Simulation summary

decomposition of surface-bound N2O to surface-bound N2 and oxygen adatom on Ni(111); rev-vdW-DF2; d(N–O) at the transition state for the bond being cleaved 1.41 angstrom; ν‡ (magnitude of the imaginary frequency, fixed slab) 35 cm-1; net charge on the adsorbate at the saddle point (Bader partitioning) -1.12 e; ZPE correction to the forward barrier -0.02 eV
NO* + * → N* + O* on Al/Sc-terminated Al3Sc(111), with * a surface site; rev-vdW-DF2; d(N–O) at the transition state for the bond being cleaved 1.64 angstrom; ν‡ (magnitude of the imaginary frequency, fixed slab) 313 cm-1; net charge on the adsorbate at the saddle point (Bader partitioning) -2.42 e; ZPE correction to the forward barrier -0.05 eV
elementary step NO* + * → N* + O* on Ir(111) with 9.7 O/nm² pre-adsorbed, supercell area of 1.03 nm²; rev-vdW-DF2 (remark: the barrier may be too high, as the path starts above the reactants' lowest state; the layer rearranges into a higher form than its reference, and a lower one may exist; the search may have missed a lower arrangement of the layer); d(N–O) at the transition state for the bond being cleaved 2.09 angstrom; ν‡ (magnitude of the imaginary frequency, fixed slab) 356 cm-1; net charge on the adsorbate at the saddle point (Bader partitioning) -0.98 e; ZPE correction to the forward barrier -0.07 eV
the reaction NO* → N* + O* on Si-terminated Mo3Si(110); rev-vdW-DF2 (remark: the saddle has no imaginary mode on a rigid slab); d(N–O) at the transition state for the bond being cleaved 1.46 angstrom; net charge on the adsorbate at the saddle point (Bader partitioning) -1.63 e; ZPE correction to the forward barrier -0.06 eV